Task: estimate the r2SCAN with independent particles and r2SCAN's gap, at 589 nm result for K3CoF6 (tripotassium hexafluorocobaltate) [Fm-3m] (gap: own, wavelength: 589, thickness: 500).
Answer: n at 589 nm (for ħω < direct E_g) 1.55 and birefringence Δn at 589 nm for a photon energy below the direct gap 0.000

Q: What does r2SCAN with independent particles and HSE06's gap, at 589 nm give for Rb2GeF6 [P-3m1] (gap: HSE06, wavelength: 589, thickness: 500)?
A: The n at 589 nm (for ħω < direct E_g) is 1.45 and the birefringence Δn at 589 nm for a photon energy below the direct gap is 0.010.